First-principles data

When Bi3Al2Ga [Imm2] is calculated with PBEsol, the compression modulus is 43 GPa. We ran PET-OMAD-S (machine-learned potential) on Ag5Zr [P-62m] and found that its compression modulus is 120 GPa. When Zn4MgSe5 [I-4m2] is calculated with PBEsol, the compression modulus is 61 GPa. We ran SevenNet-l3i5 (machine-learned potential) on AgAuPd [I4mm] and found that its compression modulus is 129 GPa. We ran MACE-MPA-0 (machine-learned potential) on ZrSi2O6 [C2/m] and found that its compression modulus is 213 GPa. We ran PBEsol on CaP4 [P2_1/c] and found that its compression modulus is 51 GPa. We ran MACE-MPA-0 (machine-learned potential) on BiNiBaO6 [P312] and found that its compression modulus is 81 GPa. When Cs3AsS3 [R3m] is calculated with PBEsol, the compression modulus is 14 GPa.